Computed values

ZrOs2 (space group P63/mmc), r2SCAN structure by HSE06 + Boltzmann transport with a constant mean free path (remark: not checked against measurements) → transverse orbital magnetoresistance Δρ/ρ (averaged over three axes, with field times mean free path at 100 T nm) 2.5 %, transverse orbital magnetoresistance Δρ/ρ (averaged over three axes, with field times mean free path at 1000 T nm) 71 %, longitudinal orbital magnetoresistance Δρ/ρ (averaged over three axes, with field times mean free path at 100 T nm) 1.4 %, longitudinal orbital magnetoresistance Δρ/ρ (averaged over three axes, with field times mean free path at 1000 T nm) 30 %
Al-doped InGaZnO4 (R3m, 4% of In sites, 4.9×10²⁰ cm⁻³), periodically doped crystal, Ga and Zn segregated by layer, neutral dopants, cell held at the pristine r2SCAN size and shape, no spin-orbit interaction by r2SCAN (remark: not checked against measurements) → shift of the valence band edge on doping (aligned at the host's cores) 0.001 eV, spectral weight kept by the valence band edge 99 %, share of the valence band edge on Al 0.0 %, shift of the conduction band edge on doping (aligned at the host's cores) 0.006 eV, spectral weight kept by the conduction band edge 100 %, share of the conduction band edge on Al 0.4 %
single Ag adatom on the Co(0001) surface by RPBE → distance to the nearest Co atom (at its lowest site) 2.66 Å, height above the clean surface's outermost atom (at its lowest site) 2.22 Å, Bader charge (at its lowest site) -0.01 e, magnitude of its Hirshfeld spin moment (at its lowest site) 0.00 μB, energy in the hcp hollow less that in the fcc hollow -0.005 eV
surface reaction Al(CH2CHCH2)Cl_ads → AlCl_ads + CH2CHCH2_ads at the Al/Ni-terminated (110) surface of NiAl by rev-vdW-DF2 (remark: this method missed its lab check; the saddle has no imaginary mode on a rigid slab) → activation barrier from the adsorbed reactant 0.37 eV
a-SiCN:H with 39 at.% H (modeled as Si36N22C28H54), reaction Si-CH3 + H2O → Si-OH + CH4 of one molecule with one Si-CH3 bond, average of 3 typical bonds by r²SCAN on r²SCAN+rVV10 geometries (remark: barely checked against measurements; the glass is a bond-switching model; probably about 0.2 eV too low, to judge by coupled cluster on molecules) → transition-state energy (relative to the free gas and the empty glass) 2.04 eV, activation barrier (from the molecule's lowest state beside the bond) 2.40 eV
MgO (space group Fm-3m), H_O defect, q = +1, no scattering by free electrons or holes by r²SCAN + T-matrix and Boltzmann transport (remark: this method missed its lab check on dopants that give free carriers; the defect's scattering is probably a little low) → threshold defect concentration (lowering the lattice thermal conductivity at 300 K by 10%) 1e+20 cm⁻³
amorphous In-Ga-Zn oxide (In:Ga:Zn = 3:1:2), In atom (with a share of the trapped electrons; neighbours O at 2.05, 2.18, 2.23 and 2.25 Å; nearest metal In at 2.88 Å; 5.35 Å from the defect) at interstitial H (charge -1; as a hydroxyl; nearest metals Zn at 2.3 Å, Zn at 2.5 Å, In at 2.8 Å, In at 2.8 Å and Zn at 2.9 Å) by LAK on r²SCAN geometries (remark: such values missed their lab check, which had only other elements; a learned potential made the glass; it may ionize in a larger cell; metals trap two of the electrons, and in HSE06 such forms are almost never as stable as charge +1; the sign means little, as η is near 1) → quadrupole coupling C_Q of ¹¹⁵In -252 MHz, field-gradient asymmetry η 0.84
In-Ga-Zn oxide (amorphous, 5:1:6 metal atomic ratio), O atom (bonded to 1 In and 3 Zn at 1.93 to 2.20 Å), defect-free, melt-quenched sample 2 by HSE06 on r²SCAN geometries (remark: such values missed their lab check; a learned potential made the glass) → quadrupole coupling C_Q of ¹⁷O -2.43 MHz
substitutional N on the O site in amorphous In-Zn-O (In:Zn = 1:1), first coordination shell of the O site before defect formation: Zn 1.96 Å, In 2.09 Å, In 2.14 Å, Zn 2.22 Å by DD-PBE0 (remark: a learned potential made the glass; not checked against measurements, and a related check on crystals missed; a single hole may be bound too weakly; one site in one model; includes a lasting rearrangement of the glass) → effective correlation energy U 0.09 eV
LaOsGe3 (space group I4mm), r²SCAN geometry by LAK + Boltzmann transport with a constant relaxation time (remark: the same calculation in r2SCAN missed its lab check on Hall coefficients for a constant mean free path) → ordinary weak-field Hall coefficient at 295 K (negative if electron-like) (field along a) 3.58 ×10⁻¹⁰ m³/C, ordinary weak-field Hall coefficient at 295 K (negative if electron-like) (field along c) 4.37 ×10⁻¹⁰ m³/C, ordinary weak-field Hall coefficient at 295 K (negative if electron-like) (averaged over directions) 3.84 ×10⁻¹⁰ m³/C
Si-I, C_Si–N_i complex, charge -1, Cs symmetry, local vibrational mode: the 5th highest of 5 by r2SCAN → isotope shift of the harmonic wavenumber (¹³C in place of ¹²C at the defect's C) -17.3 cm-1
amorphous InGaZnO4 (cooled at 270 K/ps), O atom (bonded to 1 In, 1 Ga and 2 Zn at 1.87 to 2.19 Å), defect-free, quenched sample 3 by r2SCAN (remark: such values missed their lab check; a learned potential made the glass) → quadrupole coupling C_Q of ¹⁷O -2.05 MHz, field-gradient asymmetry η 0.70
fcc Ir (space group Fm-3m), P_Ir defect by RPBE (remark: the same calculation in PBEsol missed its lab check) → lowest principal value of the elastic dipole (positive if it expands the crystal) -0.7 eV, middle principal value of the elastic dipole (positive if it expands the crystal) -0.7 eV, highest principal value of the elastic dipole (positive if it expands the crystal) 2.0 eV
(111)-oriented CoSi2 with a bare surface ending in the atomic planes Si, Co, Si, N atom (bonded to H, C and Si) of intact adsorbed SiH2(NHtBu)2, surface concentration Γ = 0.91 nm⁻² by r²SCAN+rVV10 (remark: at best metastable, as a reacted form is lower) → bond length N-H 1.02 Å, bond length N-C 1.49 Å, bond length N-Si 1.70 Å, height above the adsorbate-free surface's top heavy atom 3.1 Å
sapphire (Al2O3), As_Al defect, BTE-RTA, T = 300 K, q = +2, n_def = 1e20 cm⁻³, carrier-phonon scattering not included by HSE06 (partly with r²SCAN force constants) + T-matrix and Boltzmann transport (remark: the same calculation in r2SCAN missed its lab check on dopants that give free carriers; the defect's scattering is probably a little low) → phonon frequency (below which 50% of the heat is carried) 4.2 THz, phonon mean free path (below which 50% of the heat is carried) 56 nm
isolated neutral H–P diatomic system, lowest state found, referenced to the free atoms by scalar-relativistic Hartree-Fock (remark: not checked against measurements) → interaction energy (0.05 Å apart) 3138.6 eV, interaction energy (0.07 Å apart) 2021.1 eV, interaction energy (0.1 Å apart) 1218.8 eV, interaction energy (0.125 Å apart) 862.8 eV, interaction energy (0.15 Å apart) 638.1 eV, interaction energy (0.2 Å apart) 383.6 eV
amorphous In-Ga-Zn oxide (In:Ga:Zn = 3:2:1), O atom (neighbours Ga at 1.89 Å (which has 4 O), Zn at 2.12 Å (4 O), In at 2.12 Å (5 O), In at 2.20 Å (5 O); 2.66 Å from the defect) at interstitial H (charge 0; as H on metal; nearest metals Zn at 1.7 Å, Ga at 2.5 Å, In at 2.8 Å, Ga at 2.9 Å and In at 2.9 Å) by LAK on r²SCAN geometries (remark: a learned potential made the glass; this form is never the stable one in HSE06) → isotropic ¹⁷O hyperfine coupling -17.2 MHz, principal ¹⁷O hyperfine value (smallest in size) -9.2 MHz, principal ¹⁷O hyperfine value (middle in size) -9.3 MHz, principal ¹⁷O hyperfine value (largest in size) -32.9 MHz
HfZrO4 (space group P-1), Mg_i defect, alloy with ordered site occupancies by r2SCAN → Bader charge of the Mg atom (defect charge +2) 1.72 e, Bader charge of the Mg atom (defect charge +1) 1.72 e
a Si dangling bond (backed by two Si and one O) near the interface of HfSiO4 on Si(001), 0.7 Å into the Si from interface 1, the upper (001) face of Si against HfSiO4 by HSE06 (remark: one site in one model) → net spin moment (charge state 0) 1 μB, length of the Si atom's shortest bond, to O (charge state 0) 1.67 Å, intrinsic atomic orbital (IAO) charge of the Si atom (charge state 0) 0.49 e, largest Hirshfeld spin of one atom, on Si (charge state 0) 0.56 μB
In-Ga-Zn oxide (amorphous, 1:3:2 metal atomic ratio), O atom (bonded to 2 Ga and 1 Zn; 2.67 Å from the defect) at interstitial H (charge -1; as H on metal; nearest metals Zn at 1.7 Å, Zn at 1.7 Å, Ga at 2.8 Å, Ga at 3.0 Å and Ga at 3.4 Å) by LAK on r²SCAN geometries (remark: such values missed their lab check; a learned potential made the glass; usually not the lowest form at this charge) → quadrupole coupling C_Q of ¹⁷O 5.72 MHz
alpha-GaN, As_N–V_Ga complex, overall spin moment 1 μB when the defect charge is 0, 0 μB when it is -1 by DD-r²SCAN (remark: the same atoms are lower as another defect; it has rearranged away from the named sites; one charge is never the lowest (negative U)) → transition level above valence band (0/-1) 3.02 eV, transition level below conduction band (0/-1) 0.67 eV
Sr- and O-deficient SrTiO3 perovskite (1 V_Sr and 1 V_O in 8 formula units), lowest arrangement found, stress-free, space group Amm2, pseudocubic axes a ≤ b ≤ c, single domain at 0 K and fixed strain by LDA (remark: the same calculation in r2SCAN+rVV10 missed its lab check; functionals disagree on whether it's polar; the cell is polar, so this may be a frozen ferroelectric's response; omits the quantum motion that keeps real SrTiO3 non-polar) → permittivity between fields of ±1 MV/cm (along c) 135, polarization induced by 1 MV/cm (along c) 11.85 μC/cm², energy density stored at 1 MV/cm (along c) 4.41 J/cm³
O vacancy decorated with 2 H atoms near the amorphous Al2O3/amorphous In3GaZn2O8 interface, at a depth of 0.4 Å in amorphous Al2O3 from interface 2 by r2SCAN (remark: one site in one model; a nearby site is lower; a lower state of another sort isn't counted; includes a wider rearrangement of the stack; a lower structure may be missing; not checked against measurements) → binding energy (positive if bound) relative to 2 free H atoms (charge +2 before and after) 5.01 eV, binding energy (positive if bound) relative to 2 free H atoms (Fermi level at the CBM of amorphous In3GaZn2O8) 5.01 eV
gas-phase reaction VO(OtBu)3 → VO(OH)(OtBu)2 + Me2C=CH2 by ωB97M-V//PBE0-D3(BJ) (remark: not checked against measurements) → activation enthalpy at 298 K (one step) 217.7 kJ/mol, Gibbs energy of activation at 298 K and 1 bar (one step) 212 kJ/mol, Gibbs energy of activation at 500 K and 1 bar (one step) 208 kJ/mol, Gibbs energy of activation at 700 K and 1 bar (one step) 204 kJ/mol
Nb (space group Im-3m), Zn_Nb defect by LAK + defect scattering theory → residual resistivity in the dilute limit 4.61 μΩ cm per at.%
the gas-phase reaction MoOCl4 + cyclo[CH2SiH2CH2SiH2] → MoO(CH2SiH2CH2SiH2Cl)Cl3, second reactant: a molecular model of a carbosilane ring of two Si; surface modeled: a low-k organosilicate by r²SCAN-D4//ωB97X-D3(BJ) (ωB97X-V for some structures) (remark: not checked against measurements) → activation enthalpy at 298 K (from separated reactants, singlet path) 109.9 kJ/mol
yttrium aluminum garnet (Y3Al5O12), As_Al defect, at the 16a Wyckoff position with 6 O nearest neighbours, average distance 1.92 Å by r2SCAN → distance from the As atom to its nearest neighbour, O (charge +2) 1.84 Å, displacement of the As atom from the lattice site (charge +2) 0.00 Å, distance from the As atom to its nearest neighbour, O (charge 0) 2.09 Å, displacement of the As atom from the lattice site (charge 0) 0.01 Å
SiH(NMe2)3 adsorbed on β-Si3N4(0001) with 6.0 F and 6.0 NH per nm², 0.67 intact molecules per nm² by HSE06-D3//r²SCAN+rVV10 (remark: not checked against measurements) → adsorption energy (negative if bound) -0.73 eV
zinc blende AlP, O_P defect, off-centre O configuration, q = +1, n_def = 1 × 10^20 cm^-3, phonon–electron scattering omitted by r²SCAN + T-matrix and Boltzmann transport (remark: this method missed its lab check on dopants that give free carriers; the defect's scattering is probably a little low) → lattice thermal conductivity at 300 K (with only the defect's force-constant change) 50.4 W/(m K)
Cu (space group Fm-3m), solute W on the (111) surface, unreconstructed, with the A step (close-packed, with a square microfacet), on the vicinal (557) surface with terraces 12.4 Å wide, one W per 7.6 Å of step, with W as an adatom on the terrace by PBEsol → magnetic moment of W 2.3 μB
CHCCHCHCCH adsorbed on the Ru(10-11) surface by rev-vdW-DF2 (remark: this method missed its lab check) → adsorption energy (negative if bound) -6.84 eV, formation energy (against CH4(g) and H2(g)) 4.57 eV
CoCp(CO)2 adsorbed on dried amorphous SiO2, with strained, exposed Si and 1.4 free OH per nm², coverage 0.69 per nm², reacted: its Co on 1 Si, 1 of its C on 1 O, inserted into a surface bond, and in the surface 1 Si-O bond opened by HSE06-D3//r²SCAN+rVV10 (remark: the same calculation in r2SCAN+rVV10 missed its lab check; one small patch, and a learned potential made the glass; the surface is metastable, as it has a lower form; other products may be lower) → reactive adsorption energy from the gas (negative if exothermic) -1.30 eV